Computed values

Q: What does rev-vdW-DF2 give for Si(CH$_3$)(N(C(CH$_3$)(NCH$_3$))(CH$_3$))(ads) on ruthenium (0001)?
A: The closest N(ads)–Ru(surf) contact is 2.15 Å, the closest C(ads)–Ru(surf) contact is 2.15 Å, the closest Si(ads)–Ru(surf) contact is 2.36 Å, the maximum C-N bond length within the adsorbate is 1.48 Å, the C-C bond length of the adsorbed species is 1.52 Å and the internal N-Si bond length of the adsorbate is 1.86 Å.

Task: estimate the DFT-r2SCAN result for a Ga atom (bonded to 4 O; 2.75 Å from the defect) at an O vacancy holding one H (charge +1; as H on metal; the missing O was bonded to 1 In, 1 Ga and 1 Zn; nearest metals Zn at 2.0 Å, Ga at 2.0 Å, In at 2.5 Å, Ga at 2.7 Å and Ga at 3.1 Å) in InGaZnO$_4$ (amorphous) (remark: such values missed their lab check; a learned potential made the glass).
Answer: NQCC C_Q for Ga-71 -17.2 MHz and EFG tensor asymmetry 0.49

Task: estimate the harmonic transition-state theory on rev-vdW-DF2 result for MoO(CH$_2$CHCH$_2$)(a) → MoO(a) + CH$_2$CHCH$_2$(a) on the molybdenum (110) surface (remark: this method missed its lab check on barriers; no saddle, as the path falls straight to the products).
Answer: log10 of the rate constant of the forward reaction in s⁻¹ at 200 °C -0.1, log10 of the rate constant of the forward reaction in s⁻¹ at 300 °C 2.1, log10 of the rate constant of the forward reaction in s⁻¹ at 400 °C 3.6 and 300 °C reverse rate constant per site at unit coverages, log10(k/s⁻¹) 5.4

Q: What does PBEsol on HSE06+D3(BJ) geometries give for the mean line of the regular Mo atoms inside the monolayer MoS2 in a stack of h-BN on monolayer MoS2 (remark: one small model of the interface)?
A: The RMS deviation of per-atom initial-state Mo 3d shifts from their mean is 0.01 eV.

Q: What does DFT-r2SCAN give for fluorine hopping between interstitial positions in N1 Ta1 [P$\bar{6}$m2, No. 187] (at the highest saddle for diffusion in three dimensions, F next to 3 N and 4 Ta, host N displaced off the lattice sites)?
A: The QTAIM atomic charge q(F) is -0.80 e and the F Bader volume is 6.8 Å^3.

Q: What does r2SCAN+rVV10 give for the reaction O-H* + SnCl4 → O-SnCl3* + HCl on amorphous HfO$_2$ with 6.7 OH/nm² (1.19 nm² cell) (remark: one patch of a glass that a learned potential made; the saddle may be that of another motion)?
A: The H–Cl separation at the saddle point for the bond that forms is 1.29 Å, the Sn–O separation at the saddle point for the bond that forms is 1.94 Å, the d$_{TS}$(O–H) of the bond cleaved in the reaction is 3.06 Å, the d$_{TS}$(Sn–Cl) of the bond cleaved in the reaction is 2.94 Å, the lower bound on the imaginary frequency along the reaction coordinate at the transition state is 99 1/cm and the ZPE correction to the transition-state energy, relative to the separated reactants is -0.04 eV.

Q: What does ωB97M-V/SMD//B3LYP-D4 with no outer waters give for [Fe(NO$_3$)$_3$(H$_2$O)$_2$] in water (pentagonal bipyramidal, sextet, ligand bound by 5 O; ligand, in any protonation state: nitrate)?
A: The IAO net charge q(Fe) is 1.90 e, the IAO ligand charge q(NO$_3$), mean per ligand is -0.71 e, the ⟨q$_{IAO}$⟩ of the H₂O ligands is 0.12 e, the charge of the most positive hydrogen atom in the intrinsic atomic orbital basis is 0.454 e and the unpaired spin population on the Fe atom is 4.31.

Q: What does r2SCAN on r2SCAN+rVV10 geometries give for one Xe atom in organosilicate glass (SiCOH) with one methyl group to each Si (modelled as Si22C22O33H66) (at one cell's bottleneck, centred 1.92 Å from the nearest atom of the undisturbed glass, closest contact Xe to H 2.77 Å) (remark: not checked against measurements; the glass is a bond-switching model)?
A: The permeation barrier (highest point on the lowest-barrier path through the glass, relative to the free gas) is 1.32 eV and the migration energy E$_m$ (deepest site to the peak of the lowest-barrier path across the glass) is 1.13 eV.

Q: What does transition-state theory on optB88-vdW//r2SCAN+rVV10 give for the reaction [C4H9O3P]H* + Mo(NtBu)2(NMe2)2 → [C4H9O3P]Mo(NtBu)2(NMe2)* + HNMe2 (Mo(NtBu)2(NMe2)2 = bis(tert-butylimido)bis(dimethylamido)molybdenum) at a full inhibitor layer of butylphosphonic acid (bound by BuPO3H2 + OH* → PC4H10O3* + H2O; 3.4 per nm²) on amorphous SiO$_2$ with 4.1 OH/nm² (1.45 nm² cell, gas at 10 Pa) (remark: not checked against measurements; from a constrained structure, not a true saddle; one patch of a glass that a learned potential made; the slab has a lower form; with estimated vibrations)?
A: The log10(k/s⁻¹) from the adsorbed state at 250 °C is 8.1 and the lg of the reactive collision probability at the surface at 250 °C is -0.5.

Q: What does DFT-HSE06 give for the oxygen self-interstitial (O$_{\mathrm{i}}$) in bixbyite In$_2$O$_3$ [Ia$\bar{3}$, No. 206] (in its lowest form at each charge) (remark: not checked against measurements)?
A: The (+/0) defect level above the top of the valence band is 1.03 eV, the ∂(ε(+1/0) − E$_{VBM}$)/∂P is -10 meV/GPa and the pressure coefficient of the (+1/0) transition level relative to the conduction band, as depth below the CBM is 47 meV/GPa.

Q: What does DFT (LDA) give for TiO$_2$ (anatase, 8 f.u.) with Sr on 1 of the Ti sites and 2 H in interstitial positions (lowest arrangement found, stress-free) (remark: the same calculation in r2SCAN+rVV10 missed its lab check; the rutile cell is partly reconstructed; these methods wrongly put other TiO2 phases below rutile)?
A: The ΔE vs. rutile is -85.8 meV per formula unit.

Q: What does ωB97M-V//r2SCAN+rVV10 give for the etch step (*N)Si(OH)3 + H2O(g) → *NH + Si(OH)4(g) (H2O breaking the last Si-N back bond; once the site has reacted with 2 H2O) on β-Si$_3$N$_4$(0001) with surface densities of 6.0 NH$_2$/nm² and 6.0 NH/nm² (1.50 nm² cell) (remark: not checked against measurements)?
A: The reactant adsorption energy before reaction (negative means binding) is -0.54 eV, the reaction energy at infinite separation of both reactants and products is -0.06 eV, the final-state energy before desorption, relative to the separated reactants is -1.25 eV and the product desorption energy is 1.19 eV.

Q: What does transition-state theory on r2SCAN+rVV10 give for the reaction C4H12NSi* + H2 → C4H13NSi + H* at a full inhibitor layer of bis(dimethylamino)dimethylsilane (bound by SiMe2(NMe2)2 → SiC4H12N* + C2H6N*; 1.1 per nm²) on clean TiN(100) (1.78 nm² cell, gas at 10 Pa) (remark: this method missed its lab check on layers' densities and losses; its electronic state is in doubt; other bonds change too)?
A: The log10(r$_{net}$ / s⁻¹) per site at 150 °C, competing reactions neglected is -25.6, the log10(r$_{net}$ / s⁻¹) per site at 250 °C, competing reactions neglected is -20.1, the log10(r$_{net}$ / s⁻¹) per site at 350 °C, competing reactions neglected is -16.4 and the log10(r$_{net}$ / s⁻¹) per site at 450 °C, competing reactions neglected is -13.7.

Q: What does DFT-r2SCAN give for an interstitial Tl impurity in hydrogenated silicon carbonitride dielectric (amorphous SiCN:H, [H] = 39 at.%) (charge +3, Fermi level at mid-gap, mean over cells' lowest sites) (remark: not checked against measurements; the glass is a bond-switching model)?
A: The heat of solution relative to bulk Tl is 6.08 eV and the solution energy relative to a free Tl atom is 4.00 eV.

Task: estimate the HSE06 ΔSCF on r2SCAN+rVV10 geometries result for a B atom (in BCl2; bonded to 2 Cl, and to O of the surface) of reacted BCl3 (split into BCl2 (on O) and Cl (on Al)) on amorphous Al$_2$O$_3$ with 7.2 F atoms/nm² (coverage 0.90 per nm²) (remark: its lab check passed, but had no case like this; one small patch, and a learned potential made the glass; the surface is metastable, as it has a lower form; other products may be lower).
Answer: B 1s binding energy (referenced to the vacuum level of the adsorbate-free surface, calibrated to one measured line) 199.25 eV

Task: estimate the r2SCAN-D4//ωB97X-D3(BJ) result for gaseous isoprene (name: 2-methyl-1,3-butadiene) (remark: this method's mean absolute error is over its lab check's limit).
Answer: vertical IE 8.59 eV

Task: estimate the DD-PBE0 on HSE06 geometries result for substitutional zinc (ZnSi) in diamond cubic Si (charge -1, spin 1/2, about Cs symmetry).
Answer: total spin population on the Si atoms 0.89 electrons and total spin population on the Zn atoms 0.11 electrons

Task: estimate the optB88-vdW//rev-vdW-DF2 result for the reaction AlH(N(CH3)2)* → Al(N(CH3)2)* + H* on Al-terminated θ-CuAl2(001) (remark: the same calculation in rev-vdW-DF2 missed its lab check).
Answer: reaction barrier measured from the adsorbed reactant 0.87 eV

Q: What does scalar-relativistic ωB97M-V give for a single gas-phase pair of neutral N and Os atoms (lowest electronic state found, head-on collision, by centre-of-mass energy) (remark: not checked against measurements; lacks spin-orbit coupling, which matters here)?
A: The apsis of the collision at 1 eV is 1.289 Å, the apsis of the collision at 3 eV is 1.254 Å, the apsis of the collision at 10 eV is 1.169 Å, the apsis of the collision at 30 eV is 1.037 Å and the apsis of the collision at 100 eV is 0.848 Å.

Q: What does r2SCAN+rVV10//rev-vdW-DF2 give for loss of one F atom from adsorbed AlF$_2$ to the surface, forming AlF* and F*, on Al-terminated Al$_3$Ta(110) (remark: the same calculation in rev-vdW-DF2 missed its lab check; the top lies below the separated reactants or products)?
A: The reaction barrier measured from the adsorbed reactant is 0.76 eV.

Q: What does scalar-relativistic LDA give for a single gas-phase pair of neutral O and Xe atoms (lowest electronic state found, head-on collision, by centre-of-mass energy) (remark: not checked against measurements)?
A: The apsis of the collision at 1000 eV is 0.4747 Å and the apsis of the collision at 3000 eV is 0.3087 Å.

Q: What does ωB97M-V/C-PCM//B3LYP-D4 give for aqueous Si–H hydrolysis on silicon with NH$_3$ as promoter (cluster model: SiH(SiH$_3$)$_2$-H) (3 further explicit waters, etchant at 1 mol/L, associative path) (remark: this method missed its lab check)?
A: The complexation free energy at 25 °C (reactant complex minus separated reactants) is 34.9 kJ mol⁻¹, the ΔG‡(TS1) vs. separated reactants (Si–O formation + H transfer, 25 °C) is 79.7 kJ mol⁻¹, the ΔG(INT) vs. separated reactants (adduct, 25 °C) is 74.7 kJ mol⁻¹, the Gibbs free energy of TS2 (Si–H bond cleavage with H transfer) relative to the separated reactants at 25 °C is 100.0 kJ mol⁻¹ and the Gibbs free energy of the product complex relative to the separated reactants at 25 °C is -21.7 kJ mol⁻¹.

Task: estimate the B3LYP-D4/C-PCM result for rupture of the Ga–As bond of Ga(OH)$_2$(H$_2$O)-AsH$_2$ (a molecular model of GaAs) on attack by acetic acid in water (3 further explicit waters, etchant at 1 mol/L, a path on which the metal first binds the new group) (remark: this method missed its lab check; a lower path may exist; the metal has fewer neighbors than in many solids, so may react far more easily than its film; the metal may hold too few waters; ωB97M-V's barriers on metals are below measured ones).
Answer: Gibbs energy change at 25 °C on going from the structure at the foot of the ωB97M-V barrier to the one at its top 93.3 kJ mol⁻¹

Q: What does scalar-relativistic ωB97M-V give for a single gas-phase pair of neutral Sc and Tc atoms (lowest electronic state found, relative to the separate atoms) (remark: not checked against measurements)?
A: The pair potential V(r) at r = 1.2 Å is 36.60 eV, the pair potential V(r) at r = 1.3 Å is 20.53 eV, the pair potential V(r) at r = 1.4 Å is 10.59 eV, the pair potential V(r) at r = 1.5 Å is 4.717 eV, the pair potential V(r) at r = 1.6 Å is 1.531 eV and the pair potential V(r) at r = 1.8 Å is -1.083 eV.

Task: estimate the PBEsol + Boltzmann transport with a constant relaxation time result for Ba1 Sn2 Zn2 [P4/nmm, No. 129] (r2SCAN structure) (remark: the same calculation in r2SCAN missed its lab check on Hall coefficients for a constant mean free path; may not be converged; so anisotropic that a polycrystal's value can lie far from the mean).
Answer: normal Hall coefficient at 295 K (low field along a, negative for n-type conduction) 2.82 ×10⁻¹⁰ m³/C, ordinary weak-field Hall coefficient at 295 K with the field along the c axis (negative for electron-like carriers) 1.06 ×10⁻¹⁰ m³/C and ordinary Hall effect (OHE) coefficient averaged over orientations at 295 K (weak field, negative for electrons) 2.23 ×10⁻¹⁰ m³/C

Task: estimate the DFT (LDA) result for Co at the Σ13 (431)[-111] symmetric tilt grain boundary in fcc Cu (substituting for Cu, 1.02 solute atoms per nm²).
Answer: local magnetic moment on the Co solute 1.36 μ_B

Q: What does rev-vdW-DF2 give for the reaction NiO(EtCp)* → NiO* + (EtCp)* on Ni(111) (remark: this method puts whole depositions too far uphill)?
A: The ΔE of reaction with adsorbates at infinite separation is 0.23 eV.

Q: What does DFT-r2SCAN give for an O atom (bonded to 2 In and 2 Zn; 2.93 Å from the defect) at an O vacancy (charge 0; the missing O was bonded to 3 In and 1 Zn; nearest metals Zn at 1.8 Å, In at 2.1 Å, In at 2.6 Å, In at 2.7 Å and Ga at 3.1 Å) in amorphous phase of In-Ga-Zn-O with 4:2:3 cation stoichiometry (remark: such values missed their lab check; a learned potential made the glass; the sign means little, as η is near 1)?
A: The ¹⁷O quadrupole coupling constant (C_Q) is -1.37 MHz and the EFG tensor asymmetry is 0.93.

Task: estimate the scalar-relativistic r2SCAN result for an isolated pair of neutral Zn and Kr atoms (lowest electronic state found, the interaction energy over the bare nuclei's repulsion) (remark: not checked against measurements).
Answer: Coulomb screening function at an internuclear distance of 1.2 Å 0.00399, Coulomb screening function at an internuclear distance of 1.3 Å 0.00291, Coulomb screening function at an internuclear distance of 1.4 Å 0.00214, Coulomb screening function at an internuclear distance of 1.5 Å 0.00157, Coulomb screening function at an internuclear distance of 1.6 Å 0.00117 and Coulomb screening function at an internuclear distance of 1.8 Å 0.000665

Task: estimate the optB88-vdW//rev-vdW-DF2 result for CH$_2$CCHCH(ads) → CHCHCCH(ads) + H(ads) on the Rh(111) surface (remark: the same calculation in rev-vdW-DF2 missed its lab check).
Answer: reaction barrier measured from the adsorbed reactant 0.61 eV

Task: estimate the r2SCAN+rVV10 result for the etch step (*Si)2(*SiH)GeH + HF(g) → (*Si)(*SiH)GeHF + *SiH (HF breaking the Ge-Si back bond) on Si$_{0.5}$Ge$_{0.5}$(100)(2×1) with one H per dimer atom (at a site where one Ge atom starts bonded to H at 1.54, Si at 2.40, Si at 2.41, Si at 2.44 Å, 1.22 nm² cell) (remark: one random arrangement of the alloy).
Answer: bond distance of the new Ge–F bond in the final state 1.76 Å and bond distance of the new Si–H bond in the final state 1.48 Å

Q: What does r2SCAN+rVV10//rev-vdW-DF2 give for the reaction Co(CH2CHCH2)(CO)2* → Co(CH2CHCH2)(CO)* + CO* on Co(0001) (remark: the same calculation in rev-vdW-DF2 missed its lab check; its magnetic state may differ from rev-vdW-DF2's; the saddle has no imaginary mode on a rigid slab; the top lies below the separated reactants or products)?
A: The reaction barrier measured from the adsorbed reactant is -0.01 eV.